Simulation summary

[r2SCAN+rVV10] Na2CaSe2 (Ima2): volume = 25.9 Å³ per atom
[r2SCAN+U] Co(BF4)F3 (Cmm2): energy of formation = -2.22 eV per atom
[DFT-r2SCAN] ScMgAl (Cmmm): volume = 20.2 Å³ per atom
[DFT-r2SCAN] GdHgCd2 (Cmcm): density = 10.23 g/cm³, energy above competing phases = 9 meV/atom, cohesive energy = 2.01 eV/atom, states at Fermi level = 0.47 per eV per atom
[PBEsol+DMFT at 600 K with a fixed double counting, paramagnetic] SrNi2 (Fd-3m), double counting: fixed, kelvin: 600: paramagnet's gap by DMFT = 0.0 eV, mass enhancement by DMFT = 1.5, electronic heat capacity coefficient γ by DMFT, per formula unit = 8.9 mJ/(mol K²), paramagnet's largest lasting local moment along one axis by DMFT = 0.1 μB, largest instantaneous local moment along one axis by DMFT = 0.94 μB
[DFT-r2SCAN] Ta2Fe3P (P63/mmc): energy of formation = -0.38 eV per atom
[r2SCAN+U] FeVSb2O8 (Imm2): density = 5.98 g/cm³, energy above competing phases = 2 meV/atom
[DFT-PBE] TaSi2N4 (P63/mmc): net moment = 0.00 μB per atom
[DFT-r2SCAN] Th2InGa2 (P4/mbm): density = 9.60 g/cm³, energy above competing phases = 5 meV/atom, cohesive energy = 4.60 eV/atom, states at Fermi level = 0.40 per eV per atom
[DFT-PBE] BaZnSiO4 (P63): volume = 15.4 Å³ per atom
[DFT-r2SCAN] Zr2FeAl3 (P63/mmc): volume = 17.0 Å³ per atom
[DFT-r2SCAN] Zr5Pt3 (P63/mcm): density = 10.87 g/cm³, energy above competing phases = 18 meV/atom, cohesive energy = 6.58 eV/atom, states at Fermi level = 0.98 per eV per atom
[DFT-r2SCAN] Ra2SrTeO6 (Fm-3m): energy of formation = -2.51 eV per atom
[DFT-r2SCAN] MgPt4Zn3 (P4/mmm): density = 14.40 g/cm³, energy above competing phases = -9 meV/atom, cohesive energy = 4.32 eV/atom, states at Fermi level = 0.22 per eV per atom
[DFT-r2SCAN] TiGeSb (P4/nmm): shear modulus = 85 GPa, Young's modulus = 202 GPa
[DFT-r2SCAN] Zn2(NH2)F3 (C2): energy of formation = -1.59 eV per atom
[DFT-r2SCAN] Ca5Pt3 (I4/mcm), non-spin-polarized: energy of formation = -0.84 eV per atom
[DFT-r2SCAN] NaCaV2O6 (C2/m): bulk modulus = 76 GPa
[r2SCAN+rVV10] Cs3ZrAs2 (Ibam): energy of formation = -0.72 eV per atom
[r2SCAN+rVV10] Zr2SbSe5I (C2/m): energy of formation = -1.14 eV per atom
[DFT-r2SCAN] FeAl3 (P42/mnm): net moment = 0.00 μB per atom
[DFT-r2SCAN] Pd5Ag2ZnSn2 (R-3m): density = 10.70 g/cm³, energy above competing phases = 49 meV/atom, cohesive energy = 3.81 eV/atom, states at Fermi level = 0.33 per eV per atom
[DFT-r2SCAN] MnBeB (Cmcm): volume = 7.9 Å³ per atom
[r2SCAN+U+rVV10] Mn(BF4)F2 (P-1): energy of formation = -2.87 eV per atom